Simulation summary

crystal	space group	system	method	remark	result
Si diffusion along the (10-12)[1-210] symmetric tilt grain boundary in hcp Ru	-	-	r2SCAN	this method missed its lab check; may depend on the cell's width	activation energy in the easiest direction minus the bulk's -0.90 eV; activation energy in the easiest direction minus the bulk's, plus the segregation energy -1.97 eV
stack of α-In2Se3-type Ga2Se3 (fourfold side down), α-In2Se3-type Ga2Se3 (fourfold side up) and α-In2Se3-type Ga2Se3 (fourfold side down) (bottom to top) in AbBcA BaCcB CaAbC stacking	-	sites lettered from the bottom, anions in capitals	rev-vdW-DF2	not checked against measurements; sensitive to the choice of valence shells	interlayer binding energy (per interface) 16.70 meV/Å²
monoclinic ZrO2	P21/c, No. 14	defect pair of tantalum replacing zirconium and lanthanum replacing zirconium, charge +1, spin 1/2, about C1 symmetry, nucleus: Zr with 7 O at 2.03 to 2.27 Å, 2.27 Å from the atom with the most spin	DD-PBE0 on HSE06 geometries	hardly checked against measurements for such a metal; a lower, rearranged state exists; the isotropic part lacks core polarization	axial ⁹¹Zr hyperfine coupling b (A∥ = a + 2b) 0.29 MHz
GaAs	-	defect pair of an arsenic vacancy defect and sulfur replacing arsenic, net spin 0 μB at charge +2 and 1 μB at charge +1	r2SCAN	one charge is never the lowest (negative U); the pair isn't bound at some charges	mass-weighted displacement ΔQ between the charge states (+2/+1) 8.89 amu^½ Å; largest displacement of an atom between the charge states (+2/+1) 0.80 Å
monoclinic Ga2O3	-	gold replacing gallium, on the Ga site with 6 O neighbours at a mean 2.00 Å, net spin 0 μB at charge +2 and 1 μB at charge +1	r2SCAN	such values missed their lab check	emission width at 0 K (electron capture at charge +2) 0.52 eV
a parallel bilayer of GaS in AbbA BccB stacking	-	under a vertical pressure of 4 GPa, sites lettered from the bottom, anions in capitals	r2SCAN+rVV10	not checked against measurements	valence band maximum relative to the vacuum above (at 0.13 of the way from Γ to K) -5.936 eV; share of the valence band maximum on layer 1 from the bottom 49 %; share of the valence band maximum on layer 2 from the bottom 51 %; conduction band minimum relative to the vacuum above (at M) -3.853 eV; share of the conduction band minimum on layer 1 from the bottom 47 %; share of the conduction band minimum on layer 2 from the bottom 53 %
Ni2Al3	P-3m1, No. 164	vacancy-mediated migration of gold, on Al's site, paired with a vacancy of Al	optB86b-vdW on r2SCAN geometries	not checked against measurements; activation energies built on it missed their lab check	migration barrier (within the (001) plane) 1.07 eV; upper bound on the migration barrier (in all three dimensions) 1.73 eV; top of the highest hop in which the guest moves (above the lowest guest-vacancy pair) 1.07 eV
theta-Al2O3	-	defect pair of an oxygen vacancy defect and gallium replacing aluminum, charge -1, spin 1/2, on the Al site with 4 O at a mean 1.77 Å and the O site with 3 Al at a mean 1.79 Å, about C1 symmetry, nucleus: O with 3 Al at 1.75 to 1.86 Å, 3.37 Å from the atom with the most spin	HSE06	-	net p spin on the atom (in its PAW sphere) 0.009 electrons
amorphous HfAl2O5	-	one Ne atom, at one cell's bottleneck, in a ring of 2 Al, 2 Hf and 4 O atoms, centred 1.65 Å from the nearest atom of the undisturbed glass, closest contact Ne to Al 2.11 Å	r2SCAN+rVV10	not checked against measurements; a learned potential made the glass; bonds of the glass change	barrier to permeation (highest point of the easiest path through the glass, relative to the free gas) 2.82 eV; barrier to diffusion (highest point of the easiest path through the glass, relative to the lowest site) 2.34 eV; zero-point correction to the barrier to permeation 0.05 eV
a-SiOₓ (x = 1.5, Si44O66 model)	-	one N2 molecule, at one cell's bottleneck, in a ring of 6 Si and 6 O atoms, centred 2.18 Å from the nearest atom of the undisturbed glass, closest contact N to O 2.58 Å	transition-state theory on r2SCAN+rVV10	not checked against measurements; the glass is a bond-switching model; uncertain by an order of magnitude or more; a real film may be far more permeable	log10 of the permeability in mol/(m s Pa) (that cell's, dilute gas, 25 °C) -32.1; log10 of the permeability in mol/(m s Pa) (that cell's, dilute gas, 200 °C) -25.9; log10 of the permeability in mol/(m s Pa) (that cell's, dilute gas, 400 °C) -22.7; log10 of the permeability in mol/(m s Pa) (that cell's, dilute gas, 900 °C) -19.4
NaCl-type MgO supercell (16 f.u.) with 1 Zr substituting for Mg and 1 Mg vacancy	-	lowest arrangement found, stress-free, space group I4/mmm	PBEsol	not checked against measurements	lowest zone-center optical phonon (31-atom cell, no LO-TO splitting) 176 cm-1; highest zone-center optical phonon (31-atom cell, no LO-TO splitting) 681 cm-1
amorphous indium-zinc oxide (1:3 In:Zn)	-	O atom (bonded to 1 In and 3 Zn; 3.86 Å from the defect) at interstitial H (charge +1; as a hydroxyl; nearest metals Zn at 2.4 Å, Zn at 2.5 Å, In at 2.6 Å, In at 2.7 Å and In at 2.7 Å)	r2SCAN	not checked against measurements; a learned potential made the glass; without the cell's charged background, about 0.2 eV higher per unit of positive charge; with the core hole its sign may differ	initial-state O 1s binding-energy shift (relative to its element's mean in the defect-free film) -0.31 eV; initial-state O 1s binding-energy shift (relative to the same atom without the defect) 0.13 eV